ωB97M-V/SMD//B3LYP-D4 run on second transition state in the aqueous oxidation of the Si-Sb bond of SiF3-SbH2 (a cluster model of antimony-doped silicon) by peracetic acid, 3 further explicit waters, etchant at 1 mol/L, multistep oxidation; at this point: Si-O forms, Sb-O forms, Si-Sb breaks, O-O breaks and H transfer finished: WBI(Si–Sb_leaving) = 0.73, central Si atomic charge (IAO) = 1.71 e, partial charge on the leaving antimony from intrinsic atomic orbital analysis = 0.14 e, Wiberg index of the developing Si···O bond = 0.04